Calculated properties

crystal; space group; functional; remark; top optical phonon [cm⁻¹]
ordered Zr0.6Ti0.4N; C2/m; MACE-MPA-0 (machine-learned potential); without LO-TO splitting; 550